Calculated properties

Formula & Symmetry & Theory & Result \\
\hline
monoclinic Zn$_{3}$MgS$_{2}$Te$_{2}$ & Pm, monoclinic & GGA-PBEsol & bulk modulus 55 GPa \\
monoclinic Ga$_{3}$Au$_{3}$SSe$_{5}$ & Cm, monoclinic & r2SCAN+D3(BJ) & ρ 6.946 g/cm3; average nearest-neighbour interatomic distance 2.409 angstrom; lattice parameter a 15.80 angstrom; lattice constant b 3.740 angstrom; lattice parameter c 12.61 angstrom; cell angle beta (conventional cell) 128.0 ° \\